Computed values

Compound & Symmetry & System & Method & Result \\
\hline
Sc2CoSi2 & C2/m, No. 12 & (2 0 -1) face, Sc-terminated, with ScSi beneath & DFT-r2SCAN & magnetic moment within the atomic spheres of the uppermost Co atoms 0.80 μB \\
EuBi2S4 & Pnma, No. 62 & (0 0 1) face, S-terminated, with S and Eu beneath & DFT-r2SCAN & magnetic moment within the atomic spheres of the uppermost Eu atoms 6.80 μB \\
Na14Mn2O9 & P-3 & (0001) surface, ending in 3 Na over 3 O & r2SCAN+U & magnetic moment within the atomic spheres of the uppermost Mn atoms 4.01 μB \\
MnAl2Si & P63/mmc, No. 194 & (10-11) face, Al-terminated, with AlSi beneath & DFT-r2SCAN & magnetic moment within the atomic spheres of the uppermost Mn atoms 3.03 μB \\
C15 GdFe2 & - & (1 1 0) face, terminated by half a plane of Fe, with GdFe beneath & DFT-r2SCAN & magnetic moment within the atomic spheres of the uppermost Fe atoms 2.90 μB; magnetic moment within the atomic spheres of the uppermost Gd atoms 7.51 μB \\
CaMnBi2 & P4/nmm & (102) surface, ending in MnBi over Ca & r2SCAN+rVV10 & magnetic moment within the atomic spheres of the uppermost Mn atoms 4.29 μB \\
EuAl2Ge2 & P-3m1, No. 164 & (10-10) face, terminated by half a plane of Eu, with AlGe beneath & DFT-r2SCAN & magnetic moment within the atomic spheres of the uppermost Eu atoms 6.91 μB \\
UTe4Br5 & P-1, No. 2 & (0 0 1) face, Br-terminated, with Br and Br beneath & r2SCAN+rVV10 & magnetic moment within the atomic spheres of the uppermost U atoms 1.94 μB \\
Gd2Cu2Cd & P4/mbm, No. 127 & (1 1 0) face, terminated by half a plane of Cd, with Gd beneath & DFT-r2SCAN & magnetic moment within the atomic spheres of the uppermost Gd atoms 7.23 μB \\
GdRhSi & Pnma & (001) surface, ending in half a plane of Si over half a plane of Rh, half a plane of Rh, half a plane of Si and Gd & DFT-r2SCAN & magnetic moment within the atomic spheres of the uppermost Gd atoms 7.10 μB \\
MgVN2 & P2/c & (111) surface, ending in MgVN2 over MgVN2 & DFT-r2SCAN & magnetic moment within the atomic spheres of the uppermost V atoms 0.16 μB \\
Sr2CoSi2O7 & P-421m & (110) surface, ending in half a plane of Co over 2 O & r2SCAN+U & magnetic moment within the atomic spheres of the uppermost Co atoms 2.55 μB \\
stibivanite-2O (VSb2O5) & - & (0 0 1) face, terminated by half a plane of O, with half a plane of Sb, half a plane of V, half a plane of O, half a plane of O, O, half a plane of O, half a plane of V, half a plane of Sb, 2 Sb, V, 2 O, half a plane of O and 4 O beneath & r2SCAN+U & magnetic moment within the atomic spheres of the uppermost V atoms 0.69 μB \\
CrVMoO7 & P-1 & (011) surface, ending in O over O, V and O & r2SCAN+U & magnetic moment within the atomic spheres of the uppermost Cr atoms 2.27 μB \\
Gd4Zr3O12 & P-1, No. 2 & (1 -2 0) face, O-terminated, with O and 2 O beneath & DFT-r2SCAN & magnetic moment within the atomic spheres of the uppermost Gd atoms 6.84 μB \\
SnVO4 & Cmmm, No. 65 & (1 0 0) face, O-terminated, with SnVO2 beneath & r2SCAN+U & magnetic moment within the atomic spheres of the uppermost V atoms 0.80 μB \\